ScCu2InO4 (space group P-3m1), (11-20) surface, 6.4 Å film; LDA; avg. NN distance r_NN 1.854 Å; z_max − z_min of the slab's atomic positions 4.970 Å; min. internuclear distance 1.787 Å
Ni2HgSi, thin film exposing the (110) face, about 8 Å thick (on the ordered crystal's own axes), with Mg for the outermost Hg; PBE; avg. NN distance r_NN 2.415 Å; thickness between the outermost atoms 6.285 Å; shortest interatomic distance between a substituted site and the remainder of the film 2.851 Å
rock-salt nickel oxide, (0 0 1) surface, 12.6 Å film; PBE (remark: not the ground state); avg. NN distance r_NN 2.055 Å; z_max − z_min of the slab's atomic positions 10.53 Å; min. internuclear distance 2.027 Å
ordered Cs0.5Na1.5O (space group C2/m), (1 0 0) surface, 6.7 Å film; PBEsol; avg. NN distance r_NN 2.384 Å; z_max − z_min of the slab's atomic positions 5.661 Å; min. internuclear distance 2.317 Å
VPtNi (space group C2/c), (001) surface, 4.3 Å film; PBEsol; avg. NN distance r_NN 2.431 Å; z_max − z_min of the slab's atomic positions 2.144 Å; min. internuclear distance 2.409 Å
TiReSi (space group P-62m), (10-10) surface, 7.9 Å film; PBE; avg. NN distance r_NN 2.497 Å; z_max − z_min of the slab's atomic positions 6.158 Å; min. internuclear distance 2.454 Å
Ti2CN (space group Pmmn), (0 1 0) surface, 6.4 Å film; PBEsol; avg. NN distance r_NN 2.075 Å; z_max − z_min of the slab's atomic positions 4.361 Å; min. internuclear distance 2.007 Å
manganese disulfide (space group Fd-3m), (0 0 1) surface, 4.7 Å film; PBEsol; avg. NN distance r_NN 2.156 Å; z_max − z_min of the slab's atomic positions 2.836 Å; min. internuclear distance 2.130 Å